First-principles data

low-density non-crystalline InGaZnO₄ (mass density 5.24 g/cm³), non-defective / r2SCAN ΔSCF (remark: such values missed their lab check; a learned potential made the glass) / change in the mean binding-energy difference O 1s less In 3d (relative to crystalline In2O3, highest of 8 quenched samples): 0.29 eV / sample-to-sample variation (1σ) of the shift in the average O 1s minus In 3d binding-energy separation for 8 quenched samples: 0.09 eV / change in the mean binding-energy difference O 1s less Zn 2p (relative to crystalline ZnO, mean over 8 quenched samples): -0.31 eV / change in the mean binding-energy difference O 1s less Zn 2p (relative to crystalline ZnO, lowest of 8 quenched samples): -0.40 eV / change in the mean binding-energy difference O 1s less Zn 2p (relative to crystalline ZnO, highest of 8 quenched samples): -0.12 eV / sample-to-sample variation (1σ) of the shift in the average O 1s minus Zn 2p binding-energy separation for 8 quenched samples: 0.1 eV
In-Ga-Zn oxide (amorphous, 2:1:2 metal atomic ratio), In atom (neighbours O at 2.11, 2.19, 2.24, 2.26 and 2.27 Å; H at 1.86 Å; nearest metal In at 3.26 Å; 1.86 Å from the defect) at interstitial H (charge -1; as H on metal; nearest metals In at 1.9 Å, In at 2.0 Å, Zn at 3.1 Å, Zn at 3.3 Å and Zn at 3.5 Å) / r²SCAN (remark: not checked against measurements; a learned potential made the glass; usually not the lowest form at this charge; includes a lasting rearrangement of the glass; without the cell's charged background, about 0.2 eV higher per unit of positive charge; with the core hole its sign may differ) / initial-state In 1s core-level binding energy shift relative to the In average in the defect-free film: 0.11 eV / initial-state ΔBE(In 1s) vs. the same atom without the defect: -0.13 eV
Cl(ads) on Mo(321) / detailed balance with unit sticking on optB88-vdW//rev-vdW-DF2 (remark: the same calculation in rev-vdW-DF2 missed its lab check on binding energies) / base-10 logarithm of the desorption rate constant in s⁻¹ at 200 °C: -35.0 / base-10 logarithm of the desorption rate constant in s⁻¹ at 300 °C: -26.4 / base-10 logarithm of the desorption rate constant in s⁻¹ at 400 °C: -20.4
dried a-SiO₂ with strained, exposed Si atoms and 1.4 free OH groups per nm², C atom (bonded to H and 2 N; C-N 1.31 to 1.37 Å) of intact adsorbed 1,2,4-triazole, adsorbed at an areal density of 0.69/nm² / r2SCAN ΔSCF on r2SCAN+rVV10 geometries (remark: not checked against measurements; one small patch, and a learned potential made the glass; the surface is metastable, as it has a lower form) / core-level C 1s binding-energy shift (relative to C bonded to H and 2 N in gaseous triazole, 1.32 and 1.36 Å from its heavy neighbours): 1.64 eV / initial-state part of the C 1s shift (relative to C bonded to H and 2 N in gaseous triazole, 1.32 and 1.36 Å from its heavy neighbours): 2.47 eV / final-state (screening) part of the C 1s shift (relative to C bonded to H and 2 N in gaseous triazole, 1.32 and 1.36 Å from its heavy neighbours): -0.83 eV